{"formula": "SnGaMn", "case": "(001) film, about 12 Å thick, with Zn for the outermost Sn", "xc": "DFT (PBEsol)", "D(E) averaged from about 0.2 eV below to about 0.2 eV above E_F [states/eV per atom]": 0.644, "maximum spin magnetic moment on a single atom [μB]": 2.231}
{"formula": "rhombohedral Pd3S2", "sg": "R32, rhombohedral", "case": "(10-11) slab, 8.7 Å film", "xc": "TASK", "D(E) averaged from about 0.2 eV below to about 0.2 eV above E_F [states/eV per atom]": 0.426}
{"formula": "cubic ZnCuPtTa", "sg": "F-43m, cubic", "case": "(110) slab, 13.0 Å film", "xc": "AM05", "D(E) averaged from about 0.2 eV below to about 0.2 eV above E_F [states/eV per atom]": 0.585}
{"formula": "orthorhombic Al6Fe5", "sg": "Immm, orthorhombic", "case": "(001) slab, 11.8 Å film", "xc": "DFT (PBEsol)", "D(E) averaged from about 0.2 eV below to about 0.2 eV above E_F [states/eV per atom]": 0.801, "spin polarization near E_F [%]": -40.75, "maximum spin magnetic moment on a single atom [μB]": 1.987}
{"formula": "FeSb2O6", "case": "(100) film, about 9 Å thick", "xc": "DFT (r2SCAN)", "D(E) averaged from about 0.2 eV below to about 0.2 eV above E_F [states/eV per atom]": 0.215, "spin polarization near E_F [%]": -53.58, "maximum spin magnetic moment on a single atom [μB]": 3.773}
{"formula": "tetragonal RuHfSc4", "sg": "P4/mmm, tetragonal", "case": "(110) slab, 6.8 Å film", "xc": "DFT (PBEsol)", "D(E) averaged from about 0.2 eV below to about 0.2 eV above E_F [states/eV per atom]": 1.480}
{"formula": "Nb6CP2", "sg": "C2/m", "case": "(110) surface, 6.3 Å film", "xc": "DFT (PBEsol)", "D(E) averaged from about 0.2 eV below to about 0.2 eV above E_F [states/eV per atom]": 0.735}
{"formula": "cubic CoMoVTi", "sg": "F-43m, cubic", "case": "(110) slab, 6.3 Å film", "xc": "DFT (LDA)", "D(E) averaged from about 0.2 eV below to about 0.2 eV above E_F [states/eV per atom]": 1.159}
{"formula": "NbCaB4", "case": "(11-20) film, about 8 Å thick", "xc": "DFT (PBEsol)", "D(E) averaged from about 0.2 eV below to about 0.2 eV above E_F [states/eV per atom]": 0.411}
{"formula": "tetragonal CuWTa2", "sg": "P4/mmm, tetragonal", "case": "(110) slab, 11.5 Å film", "xc": "hybrid DFT (HSE06)", "remark": "doubtful", "D(E) averaged from about 0.2 eV below to about 0.2 eV above E_F [states/eV per atom]": 0.588}
{"formula": "LaPdMnGe2", "sg": "I-4m2", "xc": "HISS", "D(E) averaged from about 0.2 eV below to about 0.2 eV above E_F [states/eV per atom]": 0.219, "spin polarization near E_F [%]": 23.05, "maximum spin magnetic moment on a single atom [μB]": 4.260}
{"formula": "monoclinic MoTa3N4", "sg": "P2/m, monoclinic", "case": "(110) slab, 7.5 Å film", "xc": "DFT (r2SCAN)", "D(E) averaged from about 0.2 eV below to about 0.2 eV above E_F [states/eV per atom]": 0.461}
{"formula": "V3Ag2", "sg": "I4/mmm", "case": "(110) surface, 6.4 Å film", "xc": "DFT (PBEsol)", "D(E) averaged from about 0.2 eV below to about 0.2 eV above E_F [states/eV per atom]": 0.801}
{"formula": "orthorhombic PtMo", "sg": "Pmma, orthorhombic", "case": "(110) slab, 7.0 Å film", "xc": "DFT (r2SCAN)", "D(E) averaged from about 0.2 eV below to about 0.2 eV above E_F [states/eV per atom]": 0.928}
{"formula": "orthorhombic CaBa5", "sg": "Amm2, orthorhombic", "xc": "MVS", "D(E) averaged from about 0.2 eV below to about 0.2 eV above E_F [states/eV per atom]": 1.306}
{"formula": "tetragonal Zn4PdHf", "sg": "P4/mmm, tetragonal", "xc": "hybrid DFT (HSE06)", "D(E) averaged from about 0.2 eV below to about 0.2 eV above E_F [states/eV per atom]": 0.392}